Task: estimate the AM05 result for As1 Bi1 Zr2 (R3̄m, no. 166).
Answer: elastic constant C13 83.69 GPa, elastic constant C33 153.0 GPa, elastic constant C44 79.22 GPa, Poisson's ratio (Hill average) 0.289, longitudinal speed of sound in a polycrystal 4.505 km/s and transverse speed of sound in a polycrystal 2.455 km/s

Task: estimate the LDA+U result for P1 Zr1 (P6₃/mmc, no. 194) (at the lattice parameters of NpP).
Answer: density of states within about 0.2 eV of the Fermi level 0.570 states/eV per atom and mean Fermi velocity 4.223 10⁵ m/s

Q: What does DFT (PBEsol) give for In2Ga2Te3S (Cmcm)?
A: The volume is 27.1 Å³/atom.

Task: estimate the r²SCAN-L result for Nb1 O2 (P6₃/mmc, no. 194).
Answer: density of states within about 0.4 eV of the Fermi level 0.680 states/eV per atom

Q: What does AM05 give for Mn1 O3 Sr1 (R3̄c, no. 167) (remark: not the ground state)?
A: The density of states within about 0.2 eV of the Fermi level is 0.286 states/eV per atom, the spin polarisation near the Fermi level is 99.64 % and the largest spin moment on one atom is 2.378 μB.
In experiments on Mn1 O3 Sr1 (cubic perovskite, Pm-3m), the ordered moment is 2.6 μB (for Mn).

Q: What does r²SCAN0 give for Al2Ge2TeSe (P2/m) (on the lattice of Al2Si2TeSe)?
A: The calculated smallest direct gap is 2.240 eV.

Q: What does PET-MAD-S 1.6+D3(BJ) (machine-learned potential) give for tetragonal Cu₂CdGeSe₄?
A: The volume is 22.7 Å³/atom.

Task: estimate the EAM (force field) result for Pb1 Pd7 (Fm3̄m, no. 225).
Answer: bulk modulus 140 GPa

Task: estimate the DFT (PBEsol) result for B2 Mg1 N4 Si1 (I4̄2m, no. 121).
Answer: bulk modulus 264 GPa

Q: What does AM05 give for Cr₂GaC MAX phase (P6₃/mmc, no. 194)?
A: The density of states within about 0.2 eV of the Fermi level is 0.845 states/eV per atom.

Task: estimate the GFN1-xTB (tight binding) result for Ag1 Cl4 Cu2 (P4̄2m, no. 111) (external pressure of 1 GPa).
Answer: volume 24.9 Å³/atom

Q: What does DFT (PBEsol) give for Cr2 Mn1 Se6 Si1 (R3, no. 146) (+1% equibiaxial strain in (0001))?
A: The density of states within about 0.2 eV of the Fermi level is 0.395 states/eV per atom, the spin polarisation near the Fermi level is 53.34 %, the largest spin moment on one atom is 3.527 μB, the energy relative to the unstrained cell is 1.529 meV/atom and the mean in-plane stress, positive in tension is 1.258 GPa.

Task: estimate the r²SCAN+D3(BJ)-ATM result for C2 Cu1 N2 Se2 (C2/m, no. 12).
Answer: volume 17.9 Å³/atom

Task: estimate the DFT (PBEsol) result for ordered Hf₀.₅Zr₀.₅GeO₄ (P4̄2m, no. 111).
Answer: lowest optical phonon at the zone centre (negative if imaginary) -270.8 cm⁻¹, onset of strong absorption (10 per μm) 3.603 eV, reflectance at 589 nm 19.06 %, extinction coefficient at 589 nm 0.227, refractive index at 193 nm 2.762 and extinction coefficient at 193 nm 0.849

Task: estimate the DFT (r2SCAN) result for Cr1 Mo8 (I4/mmm, no. 139).
Answer: density of states within about 0.2 eV of the Fermi level 0.570 states/eV per atom

Q: What does PET-OMat-S (machine-learned potential) give for Ag5 Au3 (Amm2, no. 38)?
A: The lowest optical phonon at the zone centre (negative if imaginary) is 51.61 cm⁻¹.